First-principles data

| compound | symmetry | case | method | result |
|---|---|---|---|---|
| BaSiN2 | I-42d, no. 122 | biaxially strained by +1.6% in the (110) plane | SOGGA11 | static dielectric constant ε0 34 |
| AlW2C | P6_3/mmc, no. 194 | - | HSE06 hybrid DFT | atomic volume 13 Å³/atom |
| B3PSb2 | P3m1, no. 156 | - | DFT-LDA | formation energy 0.3 eV/atom |
| Ta2TiN3 | Cm | - | r2SCAN+SOC | DOS near EF (about ±0.2 eV) 0.544 states/eV per atom |